Calculated properties

| crystal | symmetry | system | functional | cleavage energy Ecl [J/m^2] |
|---|---|---|---|---|
| ZnSnSe2 | R3m, #160 | free-standing 2D crystal, 2 ML | PBE+D3(BJ) | 0.4 |
| Janus PtSSe | P3m1 | sheet, 4 layers | PBE+D3(BJ) | 0.8 |
| TiSSe | P3m1 | sheet, 1 layer | PBE+D3(BJ) | 0.5 |
| rhombohedral WS2 | - | free-standing 2D crystal, 4 ML | SevenNet-0+D3(BJ) (machine-learned potential) | 0.5 |